| Crystal | Symmetry | System | Functional | Remark | Result |
|---|---|---|---|---|---|
| Nb₆CN₂ | - | slab model of the (101̄0) surface, about 9 Å thick, orientation given in the ordered crystal's axes, with tungsten in place of the outermost niobium | r²SCAN | - | electronic DOS in a window of about ±0.2 eV centered on the Fermi energy 0.558 states/eV per atom |
| orthorhombic Fe₄Co | Fmmm | - | HSE06 | - | electronic DOS in a window of about ±0.2 eV centered on the Fermi energy 0.411 states/eV per atom; spin polarization around the Fermi energy -51.94 %; largest atomic spin magnetic moment 3.001 μ_B |
| orthorhombic MgScZn₃ (001) | Cmcm | 8.7 Å thick layer | LDA | - | electronic DOS in a window of about ±0.2 eV centered on the Fermi energy 0.804 states/eV per atom |
| cubic TiMnFeCo (110) | F4̄3m | 6.1 Å thick layer | PBEsol | doubtful | electronic DOS in a window of about ±0.2 eV centered on the Fermi energy 0.931 states/eV per atom; spin polarization around the Fermi energy 12.91 %; largest atomic spin magnetic moment 3.161 μ_B |
| orthorhombic In₃Se₂ (100) | Fdd2 | 6.1 Å thick layer | PBEsol | - | electronic DOS in a window of about ±0.2 eV centered on the Fermi energy 0.421 states/eV per atom |
| monoclinic VHf₂NbC₄ (010) | C2/m | 6.3 Å thick layer | HSE06 | - | electronic DOS in a window of about ±0.2 eV centered on the Fermi energy 0.227 states/eV per atom |
| tetragonal Fe₄Pd₄Ni₅ (100) | I4/m | 9.4 Å thick layer | PBEsol | - | electronic DOS in a window of about ±0.2 eV centered on the Fermi energy 0.848 states/eV per atom; spin polarization around the Fermi energy -63.68 %; largest atomic spin magnetic moment 3.143 μ_B |
| tetragonal HfTa₄Ir₅ (110) | P4/mmm | 8.1 Å thick layer | HSE06 | - | electronic DOS in a window of about ±0.2 eV centered on the Fermi energy 0.617 states/eV per atom |